DFT results

rutile TiO2 with 1 Sn for Ti in 8 formula units, (101) film clamped to the lattice of MoO2, space group P1, the ideal rutile cell's axes, single domain at 0 K and fixed strain / LDA (remark: the same calculation in r2SCAN+rVV10 missed its lab check; for one orientation of the dopants; the cell is polar, so this may be a frozen ferroelectric's response; undoped rutile TiO2 comes out much too soft) / smallest principal value of the zero-frequency dielectric tensor: 89.9 / middle principal value of the diagonalised static permittivity tensor: 125 / ε_static (largest eigenvalue): 153
SrSnO3 crystallized in a perovskite lattice, (110) thin film at a biaxial misfit strain of -2%, Pnma symmetry, a ≤ b in pseudocubic notation, single-domain state at 0 K, mechanically clamped / PBEsol (remark: not checked against measurements) / smallest principal value of the zero-frequency dielectric tensor: 14.4 / middle principal value of the diagonalised static permittivity tensor: 14.7 / ε_static (largest eigenvalue): 16.4
(111)-oriented SrTiO3/BaZrO3 perovskite superlattice, 3 and 1 cation planes in turn, stress-free, space group R3, pseudocubic axes a ≤ b ≤ c, single domain at 0 K and fixed strain / r²SCAN+rVV10 with PBEsol's Born charges and ε∞ (remark: this method missed its lab check; functionals disagree on how polar it is; the cell is polar, so this may be a frozen ferroelectric's response; omits the quantum motion that keeps real SrTiO3 non-polar) / smallest principal value of the zero-frequency dielectric tensor: 214 / middle principal value of the diagonalised static permittivity tensor: 580 / ε_static (largest eigenvalue): 660
anatase TiO2 co-doped with 1 Bi substituting for Ti and 1 interstitial H per 8 formula units, space group P1, lowest-energy configuration sampled, fully relaxed at zero pressure, a ≤ b in the parent anatase frame, single domain, strain held fixed, 0 K / PBEsol (remark: the same calculation in r2SCAN+rVV10 missed its lab check; the cell is polar, so this may be a frozen ferroelectric's response) / smallest principal value of the zero-frequency dielectric tensor: 28.5 / middle principal value of the diagonalised static permittivity tensor: 41.1 / ε_static (largest eigenvalue): 76.8
rutile-type TiO2 with 2 Zr substituted for Ti per 8 formula units, one quasi-random cell, stress-free, space group P1, the ideal rutile cell's axes a ≤ b, single domain at 0 K and fixed strain / r²SCAN+rVV10 with PBEsol's Born charges and ε∞ (remark: this method missed its lab check; the cell is polar, so this may be a frozen ferroelectric's response; undoped rutile TiO2 comes out much too soft) / smallest principal value of the zero-frequency dielectric tensor: 97.5 / middle principal value of the diagonalised static permittivity tensor: 104 / ε_static (largest eigenvalue): 151
anatase TiO2 co-doped with 1 La substituting for Ti and 1 interstitial Li per 8 formula units, space group P1, lowest-energy configuration sampled, fully relaxed at zero pressure, a ≤ b in the parent anatase frame, single domain, strain held fixed, 0 K / r²SCAN+rVV10 with PBEsol's Born charges and ε∞ (remark: this method missed its lab check; the cell is polar, so this may be a frozen ferroelectric's response) / smallest principal value of the zero-frequency dielectric tensor: 22.0 / middle principal value of the diagonalised static permittivity tensor: 32.0 / ε_static (largest eigenvalue): 50.5
SrHfO3 (perovskite, 8 f.u.) with 1 Al-for-Hf and 1 Nb-for-Hf substitutions, lowest arrangement found, stress-free, space group P-1, pseudocubic axes a ≤ b ≤ c, single domain at 0 K and fixed strain / LDA (remark: the same calculation in r2SCAN+rVV10 missed its lab check) / smallest principal value of the zero-frequency dielectric tensor: 28.9 / middle principal value of the diagonalised static permittivity tensor: 29.4 / ε_static (largest eigenvalue): 58.5
perovskite SrTiO3 with 7 Zr for Ti in 8 formula units, one quasi-random cell, stress-free, space group P-1, pseudocubic axes a ≤ b ≤ c, single domain at 0 K and fixed strain / LDA (remark: the same calculation in r2SCAN+rVV10 missed its lab check; omits the quantum motion that keeps real SrTiO3 non-polar) / smallest principal value of the zero-frequency dielectric tensor: 48.4 / middle principal value of the diagonalised static permittivity tensor: 51.1 / ε_static (largest eigenvalue): 66.2
Zr-substituted perovskite SrTiO3 (1 Zr on Ti sites per 4 formula units), stress-free, space group P1, pseudocubic axes a ≤ b ≤ c, single domain at 0 K and fixed strain / r²SCAN+rVV10 with PBEsol's Born charges and ε∞ (remark: this method missed its lab check; the cell is polar, so this may be a frozen ferroelectric's response; its symmetry isn't settled; omits the quantum motion that keeps real SrTiO3 non-polar) / smallest principal value of the zero-frequency dielectric tensor: 47.2 / middle principal value of the diagonalised static permittivity tensor: 159 / ε_static (largest eigenvalue): 212
perovskite BaTiO3 with 2 Hf for Ti in 8 formula units, one quasi-random cell, stress-free, space group Cm, pseudocubic axes a ≤ b ≤ c, single domain at 0 K and fixed strain / PBEsol (remark: the same calculation in r2SCAN+rVV10 missed its lab check; the cell is polar, so this may be a frozen ferroelectric's response) / smallest principal value of the zero-frequency dielectric tensor: 26.3 / middle principal value of the diagonalised static permittivity tensor: 48.6 / ε_static (largest eigenvalue): 53.2
Er-doped anatase TiO2 with 2 Er substituting for Ti and 1 oxygen vacancy per 12 formula units, space group P1, lowest-energy configuration sampled, fully relaxed at zero pressure, a ≤ b in the parent anatase frame, single domain, strain held fixed, 0 K / PBEsol (remark: the same calculation in r2SCAN+rVV10 missed its lab check; the cell is polar, so this may be a frozen ferroelectric's response) / smallest principal value of the zero-frequency dielectric tensor: 20.7 / middle principal value of the diagonalised static permittivity tensor: 31.0 / ε_static (largest eigenvalue): 55.1
B-doped anatase TiO2 with 2 B substituting for Ti and 1 oxygen vacancy per 12 formula units, space group P1, lowest-energy configuration sampled, fully relaxed at zero pressure, a ≤ b in the parent anatase frame, single domain, strain held fixed, 0 K / LDA (remark: the same calculation in r2SCAN+rVV10 missed its lab check) / smallest principal value of the zero-frequency dielectric tensor: 18.9 / middle principal value of the diagonalised static permittivity tensor: 31.8 / ε_static (largest eigenvalue): 33.6